Simulation summary

When HfCp(NMe2)3 adsorbed on a free monolayer of WS2 (coverage 0.72 per nm², intact) is calculated with RPBE-D3//r2SCAN+rVV10 (remark: not checked against measurements), the adsorption energy (negative if bound) is -0.86 eV.
We ran RPBE//rev-vdW-DF2 on Al(CH2CHCH2)I2 adsorbed on Al-terminated NiAl(100) (remark: the same calculation in rev-vdW-DF2 missed its lab check) and found that its adsorption energy (negative if bound) is -2.22 eV and its formation energy (against Al(s), CH4(g), HI(g) and H2(g)) is -0.41 eV.
When SiH₃CH₃ on Si-terminated PtSi(011) (cell axes b < a < c) pre-covered with 5.1 F/nm² (1.58 nm² of surface per periodic cell) is calculated with RPBE//rev-vdW-DF2 (remark: the same calculation in rev-vdW-DF2 missed its lab check on clean surfaces; it may split as it lands), the adsorption energy (negative if bound) is 0.31 eV.
We ran optB88-vdW//rev-vdW-DF2 on HCOOH adsorbed on Ru(0001) precovered with 9.8 O per nm² (1.02 nm² cell) (remark: the same calculation in rev-vdW-DF2 missed its lab check on clean surfaces) and found that its adsorption energy (negative if bound) is -0.97 eV and its change in adsorption energy from the clean surface (positive if weaker) is -0.10 eV.
We ran rev-vdW-DF2 on CF₂O on Rh(100) (remark: this method missed its lab check; some starts fell apart, so it may be short-lived) and found that its adsorption energy (negative if bound) is -0.75 eV and its formation energy (against H2O(g), CH4(g), HF(g) and H2(g)) is 2.01 eV.
When OH on clean Au(111) (adsorbed without dissociation, 0.86/nm²) is calculated with RPBE (remark: the same calculation in r2SCAN+rVV10 missed its lab check; the real surface's reconstruction is left out), the adsorption energy (negative if bound) is -1.66 eV.
We ran RPBE-D3//r2SCAN+rVV10 on H2 adsorbed on GaN(0001), with NH2 on three in four of the top Ga atoms and NH3 on the rest (coverage 0.95 per nm², intact) (remark: not checked against measurements; the slab has an unscreened polarization field) and found that its adsorption energy (negative if bound) is -0.07 eV.
When N2 adsorbed on bare β-Si3N4(0001) (coverage 0.67 per nm², intact) is calculated with HSE06-D3//r2SCAN+rVV10 (remark: not checked against measurements; the surface is metastable, as it has a lower form), the adsorption energy (negative if bound) is -0.59 eV.
We ran rev-vdW-DF2//r2SCAN+rVV10 on PH3 adsorbed on fluorinated α-Al2O3(1-102), with 8.2 terminal F and 8.2 bridging F per nm² (coverage 0.82 per nm², intact) (remark: not checked against measurements; the surface is metastable, as it has a lower form; a bond of the surface opens) and found that its adsorption energy (negative if bound) is -0.59 eV.
We ran RPBE//rev-vdW-DF2 on AlH2(Me-amd) adsorbed on Al/Cu-terminated η2-CuAl(001) (axes b < c < a) (Me-amd: N,N'-dimethylacetamidinate) (remark: the same calculation in rev-vdW-DF2 missed its lab check) and found that its adsorption energy (negative if bound) is -0.77 eV and its formation energy (against Al(s), CH4(g), NH3(g) and H2(g)) is 4.22 eV.
When N2H4 adsorbed on bare Ta(110) (coverage 0.81 per nm², intact) is calculated with rev-vdW-DF2 (remark: the same calculation in r2SCAN+rVV10 missed its lab check), the adsorption energy (negative if bound) is -1.65 eV.
When SiMe3(NMe2) adsorbed on Ge(110), with one H on each top Ge atom (coverage 0.74 per nm², intact) is calculated with HSE06-D3//r2SCAN+rVV10 (remark: not checked against measurements), the adsorption energy (negative if bound) is -0.54 eV.
We ran HSE06-D3//r2SCAN+rVV10 on MgCp2 adsorbed on a free monolayer of h-BN (adsorbed without dissociation, 0.74/nm²) (remark: not checked against measurements) and found that its adsorption energy (negative if bound) is -0.44 eV.
We ran optB88-vdW//rev-vdW-DF2 on MoO2(acac)2 adsorbed on Mo(321) precovered with 7.8 H per nm² (1.67 nm² cell, acac: acetylacetonate) (remark: the same calculation in rev-vdW-DF2 missed its lab check on clean surfaces) and found that its adsorption energy (negative if bound) is -6.07 eV.
We ran RPBE//rev-vdW-DF2 on BH₃ on Cl-precovered Ir(111) (7.8 Cl/nm²) (1.03 nm² of surface per periodic cell) (remark: the same calculation in rev-vdW-DF2 missed its lab check on clean surfaces; the layer rearranges into a higher form than its reference, and a lower one may exist; the search may have missed a lower arrangement of the layer) and found that its adsorption energy (negative if bound) is -1.07 eV and its change in adsorption energy from the clean surface (positive if weaker) is 1.09 eV.
When aniline adsorbed on AlN(0001), with OH on three in four of the top Al atoms and H2O on the rest (adsorbed without dissociation, 1.00/nm²) is calculated with r2SCAN+rVV10 (remark: not checked against measurements; the slab has an unscreened polarization field; the surface is metastable, as it has a lower form), the adsorption energy (negative if bound) is -0.71 eV.
We ran ωB97M-V//r2SCAN+rVV10 on HCOOH adsorbed at a hydroxylated β-Ga₂O₃(010) surface with 5.8 singly coordinated and 5.8 bridging OH per nm² (adsorbed without dissociation, 0.73/nm²) (remark: not checked against measurements; partly dissociated, with a bond stretched by over 18%; at best metastable, as a reacted form is lower in r2SCAN+rVV10) and found that its adsorption energy (negative if bound) is -1.14 eV.
When CH3 adsorbed on Si-terminated NbSi2(10-12) precovered with 15.6 Si per nm² (1.53 nm² cell) is calculated with RPBE//rev-vdW-DF2 (remark: the same calculation in rev-vdW-DF2 missed its lab check on clean surfaces; the surface itself rearranges; the layer rearranges into a lower form than its reference; an adsorbed state may be short-lived; the layer has a lower arrangement that the search missed; the layer is metastable), the adsorption energy (negative if bound) is -2.42 eV and the change in adsorption energy from the clean surface (positive if weaker) is -0.39 eV.
When MgCp2 adsorbed on bare hexagonal La2O3(0001) (adsorbed without dissociation, 0.83/nm²) is calculated with RPBE-D3//r2SCAN+rVV10 (remark: not checked against measurements; partly dissociated, with a bond stretched by over 18%), the adsorption energy (negative if bound) is -0.98 eV.
We ran r2SCAN+rVV10 on CF2 adsorbed on fluorinated MgO(111), with 13.1 bridging F per nm² (coverage 1.09 per nm², intact) (remark: not checked against measurements) and found that its adsorption energy (negative if bound) is -0.16 eV.
We ran rev-vdW-DF2//r2SCAN+rVV10 on AsH₃-adsorbed hydroxylated wurtzite ZnO(0001) slab with 5.6 bridging OH/nm² (adsorbed without dissociation, 0.92/nm²) (remark: not checked against measurements; the slab has an unscreened polarization field) and found that its adsorption energy (negative if bound) is -0.29 eV.
When CoCp(CO)2 adsorbed on Co/Si-terminated CoSi(100) precovered with 2.6 N(CH3)2 per nm² (1.56 nm² of surface per periodic cell) is calculated with rev-vdW-DF2 (remark: this method missed its lab check on clean surfaces; an adsorbed state may be short-lived), the adsorption energy (negative if bound) is -1.80 eV and the change in adsorption energy from the clean surface (positive if weaker) is 0.42 eV.
When SiMe4 adsorbed on Si(111), with one Cl on each top Si atom (coverage 0.87 per nm², intact) is calculated with HSE06-D3//r2SCAN+rVV10 (remark: not checked against measurements), the adsorption energy (negative if bound) is -0.35 eV.
We ran optB88-vdW//rev-vdW-DF2 on SiCl₄ adsorbed on the N(CH₃)₂-precovered Si-terminated Mo₃Si(110) surface (3.7 N(CH₃)₂/nm²) (1.35 nm² of surface per periodic cell) (remark: the same calculation in rev-vdW-DF2 missed its lab check on clean surfaces; the search may have missed a lower arrangement of the layer) and found that its adsorption energy (negative if bound) is -0.44 eV and its change in adsorption energy from the clean surface (positive if weaker) is 0.10 eV.